Calculated properties

When a (1 1 8)-oriented surface of TiCu₂P [No. 141] is calculated with r2SCAN, the surface energy γ is 1.46 J/m². We ran r2SCAN on a (1 0 0)-oriented surface of CaCu₃Mn₂Ru₂O₁₂ [No. 12] and found that its surface energy γ is 1.32 J/m². We ran r2SCAN on a (1 0 3)-oriented surface of NdNi₂Sn₂ [No. 129] (without spin polarization) and found that its surface energy γ is 1.19 J/m². We ran r2SCAN on a (101̄7)-oriented surface of Mo₃N₂ [No. 166] and found that its surface energy γ is 2.70 J/m². We ran r2SCAN on a (0001)-oriented surface of HfTi₂C₂ [No. 166] and found that its surface energy γ is 1.79 J/m². We ran r2SCAN on a (1 1 1)-oriented surface of Zn₁₆SnSi₁₆Sb₃₁ [No. 5] and found that its surface energy γ is 0.67 J/m². When a (3 1 0)-oriented surface of MnIr₂ [No. 8] is calculated with r2SCAN, the surface energy γ is 2.45 J/m². When a (0001)-oriented surface of DyCuIn [No. 189] is calculated with r2SCAN, the surface energy γ is 1.37 J/m². When a (0 0 1)-oriented surface of Sc₂Sn₂O₇ [No. 11] is calculated with r2SCAN+rVV10, the surface energy γ is 0.65 J/m². When a (0 1 0)-oriented surface of MgIn₂GeN₄ [No. 7] is calculated with r2SCAN, the surface energy γ is 1.49 J/m². We ran r2SCAN on a (3 2 1)-oriented surface of Y₂CdIn [No. 225] and found that its surface energy γ is 1.12 J/m². When a (1 0 1̄)-oriented surface of Sn₃(P₂O₇)₂ [No. 14] is calculated with r2SCAN, the surface energy γ is 0.33 J/m². When a (2 1 1)-oriented surface of manganese [No. 213] is calculated with r2SCAN, the surface energy γ is 1.84 J/m². When a (3 1 0)-oriented surface of potassium tetraperoxotantalate [No. 121] is calculated with r2SCAN (remark: may be polar), the surface energy γ is 0.53 J/m². We ran r2SCAN on a (0 0 1)-oriented surface of Hf₂Zr₂O [No. 123] and found that its surface energy γ is 1.71 J/m². We ran r2SCAN on a (1 0 0)-oriented surface of La₄GeSe₃ [No. 139] and found that its surface energy γ is 0.61 J/m². When a (0 1 0)-oriented surface of strontium orthosilicate [No. 62] is calculated with r2SCAN, the surface energy γ is 0.98 J/m². We ran r2SCAN on a (2 1 0)-oriented surface of Mg₂Ag₅Ga₃ [No. 123] and found that its surface energy γ is 0.76 J/m². We ran LDA on the (113) surface of BaTi2As2O [P4/mmm] and found that its surface energy γ is 1.06 J/m². When a (101̄1)-oriented surface of SrCuP [No. 194] is calculated with r2SCAN, the surface energy γ is 0.91 J/m². When a (1 0 0)-oriented surface of Lu₃HgN [No. 221] is calculated with r2SCAN, the surface energy γ is 1.37 J/m². When a (1 0 2)-oriented surface of NiBi₃ [No. 62] (without spin polarization) is calculated with r2SCAN+rVV10, the surface energy γ is 0.37 J/m². When a (112̄3)-oriented surface of UCo₄B [No. 191] is calculated with r2SCAN, the surface energy γ is 2.32 J/m². When a (0 2 1)-oriented surface of NiV₉O₁₅ [No. 2] is calculated with r2SCAN, the surface energy γ is 1.36 J/m².